Calculated properties

trigonal Pt3S4Se2 (P-3m1, No. 164) / rev-vdW-DF2 (remark: doubtful: it includes the strain energy of another functional's geometry) / formation energy: -0.45 eV atom⁻¹